monoclinic lead(II) hydroxide (space group C2/c) | r2SCAN+rVV10 | highest Γ-point phonon frequency without LO–TO splitting 3555 cm⁻¹ | position of the strongest Raman peak between 120 and 400 cm⁻¹ 356 cm⁻¹ | Raman scattering efficiency of the strongest peak in the 120–400 cm⁻¹ range 453.5 10⁻⁹ per cm and steradian | differential Raman cross-section per unit volume summed over all non-LO lines between 120 and 400 cm⁻¹ 589.9 10⁻⁹ per cm and steradian | integrated intensity of the strongest Raman peak between 120 and 400 cm⁻¹ relative to the whole spectrum 25 %
rhombohedral Hf2BN (space group R-3m) | r2SCAN | mass per unit volume 12.79 g/cm³ | E_hull (compound itself excluded from the hull) 38 meV/atom | E_coh per atom 7.29 eV atom⁻¹ | electronic DOS g(E_F) 0.24 per eV per atom
chalcopyrite BeCN2 (space group I-42d) | r2SCAN | effective mass of electrons 0.39 mₑ
GdRh3B2 (space group P6/mmm) | PBEsol | PBEsol orientation-averaged coefficient of linear thermal expansion α at 300 K in the full quasiharmonic approximation 10.4 ppm/K | absolute ratio of negative- to positive-Grüneisen mode contributions to thermal expansion at 300 K (PBEsol) 0.0 %
rhombohedral NaCu4As2 (space group R-3m) | r2SCAN+rVV10 | free-carrier plasma frequency along the direction where it is highest 5.12 eV | ħω_p,max − ħω_p,min 4.35 eV
hexagonal Ac4MgAlSi6 (space group P63/mmc) | r2SCAN | mass per unit volume 6.29 g/cm³ | E_hull (compound itself excluded from the hull) 23 meV/atom | E_coh per atom 4.54 eV atom⁻¹ | electronic DOS g(E_F) 0.36 per eV per atom
PdGe2 (space group Cmce) | r2SCAN | theoretical E_g 0.0 eV
tetragonal CaZn12 (space group I4/mmm) | r2SCAN | net magnetization 0.0 μ_B/atom
K2TlAs5S9 (space group P1) | r2SCAN+rVV10 | net magnetization 0.0 μ_B/atom
tetragonal Bi3O2SCl3 (space group P4mm) | r2SCAN+rVV10 | V/N 22 Å³/atom
orthorhombic KTlCu2O2 (space group Imm2) | r2SCAN | net magnetization 0.0 μ_B/atom
Tl2BiF5 (space group Amm2) | HSE06 | theoretical minimum direct band gap 3.84 eV